Calculated properties

When an isolated [10-10] nanowire with a diameter of 0.82 nm, made of NbSi2 in No. 180 (longitudinal transport at 300 K, one 30-atom Nb10Si20 unit per period, from projections onto atom-centered spheres) is calculated with r2SCAN (remark: magnetic here, unlike the bulk, perhaps spuriously; its moments gain little, and may vanish with more k-points), the share of the ballistic conductance (on the undercoordinated atoms) is 88.0 %.

When a substrate-free layer, 4.12 nm thick, parallel to the (001) plane of NbAs in No. 109 (28 atomic planes, asymmetric termination (top: Nb), 300 K, I ∥ in-plane <100> axis of higher conductance, from atomic-sphere weights) is calculated with r2SCAN (remark: magnetic here, unlike the bulk, perhaps spuriously; very sensitive to the Fermi level), the share of the ballistic conductance (layer 19 from the top, Nb) is 3.5 %, the share of the ballistic conductance (layer 20 from the top, As) is 0.5 %, the share of the ballistic conductance (layer 21 from the top, Nb) is 4.1 %, the share of the ballistic conductance (layer 22 from the top, As) is 1.1 %, the share of the ballistic conductance (layer 23 from the top, Nb) is 7.1 % and the share of the ballistic conductance (layer 24 from the top, As) is 1.0 %.

When an isolated [100] nanowire with a diameter of 0.97 nm, made of PdSi in No. 62 (longitudinal transport at 300 K, one 28-atom Pd14Si14 unit per period, from projections onto atom-centered spheres) is calculated with r2SCAN (remark: partly reconstructed from the ideal cut), the share of the ballistic conductance (on the undercoordinated atoms) is 75.0 %.

We ran r2SCAN on a free-standing 1.13 nm thick (110) film of CoSi2 in Fm-3m (6 atomic layers, with 5 H atoms/nm² adsorbed in an ordered layer on the top face, 300 K, current along [1-10], by projection on atomic spheres) and found that its share of the ballistic conductance (on the adsorbed H) is 0.3 %, its share of the ballistic conductance (layer 1 from the top, Co/Si) is 20.5 %, its share of the ballistic conductance (layer 2 from the top, Co/Si) is 14.8 %, its share of the ballistic conductance (layer 3 from the top, Co/Si) is 13.7 %, its share of the ballistic conductance (layer 4 from the top, Co/Si) is 14.3 % and its share of the ballistic conductance (layer 5 from the top, Co/Si) is 13.6 %.

When a substrate-free layer, 1.75 nm thick, parallel to the (100) plane of CoSi in No. 198 (32 at. layers, each face Co/Si-term. and cut 0.87 Å above next Co/Si layer, ordered O(ads) on top face, 5.2 at./nm², T = 300 K, I ∥ higher-conductance in-plane <100>, atomic-sphere-projected) is calculated with r2SCAN (remark: magnetic here, unlike the bulk, perhaps spuriously), the share of the ballistic conductance (layer 24 from the top, Co) is 7.3 %, the share of the ballistic conductance (layer 25 from the top, Co) is 8.3 %, the share of the ballistic conductance (layer 26 from the top, Si) is 0.6 %, the share of the ballistic conductance (layer 27 from the top, Si) is 0.5 %, the share of the ballistic conductance (layer 28 from the top, Co) is 7.8 % and the share of the ballistic conductance (layer 29 from the top, Co) is 13.2 %.

We ran r2SCAN on a substrate-free layer, 1.2 nm thick, parallel to the (10-10) plane of TaSi2 in No. 180 ([1-210] transport at 300 K, 17-atomic-layer slab with two Si-terminated surfaces, each cleaved 0.66 Å above the underlying Si layer, from projections onto atom-centered spheres) and found that its share of the ballistic conductance (layer 13 from the top, Si) is 1.8 %, its share of the ballistic conductance (layer 14 from the top, Si) is 1.4 %, its share of the ballistic conductance (layer 15 from the top, Ta) is 19.8 %, its share of the ballistic conductance (layer 16 from the top, Si) is 1.6 % and its share of the ballistic conductance (layer 17 from the top, Si) is 7.5 %.

When a substrate-free layer, 3.02 nm thick, parallel to the (0001) plane of MoP in No. 187 (19 atomic planes, Mo termination on each side, ordered O adsorption on the top surface at 5.5 atoms nm⁻², [11-20] transport at 300 K, from projections onto atom-centered spheres) is calculated with r2SCAN, the share of the ballistic conductance (layer 6 from the top, P) is 0.5 %, the share of the ballistic conductance (layer 7 from the top, Mo) is 9.0 %, the share of the ballistic conductance (layer 8 from the top, P) is 0.5 %, the share of the ballistic conductance (layer 9 from the top, Mo) is 8.8 %, the share of the ballistic conductance (layer 10 from the top, P) is 0.5 % and the share of the ballistic conductance (layer 11 from the top, Mo) is 8.7 %.

We ran r2SCAN on an isolated [0001] nanowire with a diameter of 1.34 nm, made of TaN in No. 187 (longitudinal transport at 300 K, one 38-atom Ta19N19 unit per period, from projections onto atom-centered spheres) (remark: a lower magnetic state may have been missed; magnetic here, unlike the bulk, perhaps spuriously) and found that its share of the ballistic conductance (on the undercoordinated atoms) is 68.0 %.

When a free-standing 2.93 nm thick (010) film of TiSi2 in Cmcm (21 atomic layers, both faces Si-terminated and cut 1.99 Å above the next Ti layer, 300 K, current along [100], by projection on atomic spheres) is calculated with r2SCAN, the share of the ballistic conductance (layer 7 from the top, Ti) is 8.5 %, the share of the ballistic conductance (layer 8 from the top, Si) is 0.8 %, the share of the ballistic conductance (layer 9 from the top, Si) is 0.8 %, the share of the ballistic conductance (layer 10 from the top, Ti) is 7.8 % and the share of the ballistic conductance (layer 11 from the top, Si) is 1.7 %.

We ran r2SCAN on a substrate-free layer, 1.83 nm thick, parallel to the (101) plane of Al3Ti in No. 139 (D022, 21 layers thick, both faces Al-terminated, termination plane 0.87 Å over the next Al layer, T = 300 K, conduction along [010], decomposed within atom-centred spheres) and found that its share of the ballistic conductance (layer 7 from the top, Ti) is 16.0 %, its share of the ballistic conductance (layer 8 from the top, Al) is 0.9 %, its share of the ballistic conductance (layer 9 from the top, Al) is 0.9 %, its share of the ballistic conductance (layer 10 from the top, Al) is 0.8 % and its share of the ballistic conductance (layer 11 from the top, Ti) is 16.0 %.

We ran r2SCAN on a free-standing 0.66 nm thick (112) film of NbP in I41md (6 atomic layers, unlike faces with the top one Nb-terminated, with 3.4 Cl atoms/nm² adsorbed in an ordered layer on the top face, 300 K, current along [1-10], by projection on atomic spheres) (remark: magnetic here, unlike the bulk, perhaps spuriously; functionals differ widely on its moments) and found that its share of the ballistic conductance (layer 6 from the top, P) is 3.0 %.

We ran r2SCAN on a substrate-free layer, 1.18 nm thick, parallel to the (111) plane of Mo in No. 229 (slab of 13 atomic layers, ordered F adlayer (5.8 atoms/nm²) on the top surface, 300 K, transport along [10-1], projected onto atomic spheres) and found that its share of the ballistic conductance (on the adsorbed F) is 0.6 %, its share of the ballistic conductance (layer 1 from the top) is 11.3 %, its share of the ballistic conductance (layer 2 from the top) is 4.9 %, its share of the ballistic conductance (layer 3 from the top) is 8.9 %, its share of the ballistic conductance (layer 4 from the top) is 5.0 % and its share of the ballistic conductance (layer 5 from the top) is 7.4 %.

We ran r2SCAN on a free-standing 0.65 nm thick (111) film of HfN in Fm-3m (5 atomic layers, both faces Hf-terminated, 300 K, current along [10-1], by projection on atomic spheres) (remark: magnetic here, unlike the bulk, perhaps spuriously) and found that its share of the ballistic conductance (layer 1 from the top, Hf) is 39.0 %, its share of the ballistic conductance (layer 2 from the top, N) is 4.1 % and its share of the ballistic conductance (layer 3 from the top, Hf) is 13.9 %.

When a substrate-free layer, 1.13 nm thick, parallel to the (110) plane of Al in No. 225 (8-layer slab at 300 K, current in the [1-10] direction, from site projections within atomic spheres) is calculated with r2SCAN, the share of the ballistic conductance (layer 7 from the top) is 11.8 % and the share of the ballistic conductance (layer 8 from the top) is 14.8 %.

When a substrate-free layer, 1.9 nm thick, parallel to the (0001) plane of VSi2 in No. 180 (9-layer slab at 300 K, current in the [11-20] direction, from site projections within atomic spheres) is calculated with r2SCAN (remark: magnetic here, unlike the bulk, perhaps spuriously), the share of the ballistic conductance (layer 1 from the top, V/Si) is 8.2 %, the share of the ballistic conductance (layer 2 from the top, V/Si) is 10.1 %, the share of the ballistic conductance (layer 3 from the top, V/Si) is 12.7 %, the share of the ballistic conductance (layer 4 from the top, V/Si) is 10.8 %, the share of the ballistic conductance (layer 5 from the top, V/Si) is 13.0 % and the share of the ballistic conductance (layer 6 from the top, V/Si) is 14.4 %.